formula  symmetry  case  functional  remark  result
rutile titanium dioxide  No. 136  Ti-site vacancy, M<sub>tot</sub> = 2 μ_B at q = 0, M<sub>tot</sub> = 1 μ_B at q = -1  r²SCAN  one charge is never the lowest (negative U); depends on the cell's size; the host also self-traps holes; such energies were too low in their lab check  vertical hole photoionization energy of the defect in charge state 0 2.05 eV
monoclinic HfO2  P21/c  N on O's site next to Ta on Hf's site, on the O site with 4 Hf neighbours at a mean 2.20 Å, net spin 1 μB at charge -1 and 2 μB at charge -2  HSE  the pair isn't bound at some charges; such energies were too low in their lab check  vertical photoionisation energy for electron release from charge state -2 0.94 eV
HfZrO<sub>4</sub> (HZO)  No. 7  Sr-on-Hf substitution, M<sub>tot</sub> = 2 μ_B at q = +2, M<sub>tot</sub> = 1 μ_B at q = +1  HSE  the same atoms are lower as another defect; the host also self-traps holes; such energies were too low in their lab check  vertical hole photoionization energy of the defect in charge state +2 2.13 eV
cubic Y2O3  Ia-3  Ni on Y's site, on the Y site with 6 O neighbours at a mean 2.28 Å, net spin 1 μB at charge 0 and 2 μB at charge -1  HSE  the host also self-traps holes; such energies were too low in their lab check  vertical hole photoionization energy of the defect in charge state 0 2.79 eV
β-gallium oxide  -  Zn-on-Ga substitution, 4-fold O-coordinated Ga site, mean distance 1.84 Å, total magnetic moment 2 μB for q = +1 and 1 μB for q = 0, metastable configuration for q = 0  r²SCAN  one charge would lose its carrier to a band; the host also self-traps holes; such energies were too low in their lab check  vertical hole photoionization energy of the defect in charge state +1 0.73 eV
hexagonal lanthanum oxide  No. 164  Sr-on-La substitution, M<sub>tot</sub> = 1 μ_B at q = 0, M<sub>tot</sub> = 0 μ_B at q = -1  HSE  the same atoms are lower as another defect; the host also self-traps holes; such energies were too low in their lab check  vertical hole photoionization energy of the defect in charge state 0 1.55 eV
baddeleyite (zirconia)  -  Nb-on-Zr substitution, M<sub>tot</sub> = 1 μ_B at q = 0, M<sub>tot</sub> = 2 μ_B at q = -1  r²SCAN  such energies were too low in their lab check  vertical photoionisation energy for electron release from charge state -1 1.19 eV
Si<sub>2</sub>N<sub>2</sub>O (disilicon dinitride oxide)  No. 36  vanadium-on-Si substitution, M<sub>tot</sub> = 2 μ_B at q = -1, M<sub>tot</sub> = 3 μ_B at q = -2  r²SCAN  one charge would lose its carrier to a band; such energies were too low in their lab check  vertical photoionisation energy for electron release from charge state -2 1.03 eV; vertical PL energy, valence band hole captured by the defect at q = -2 4.60 eV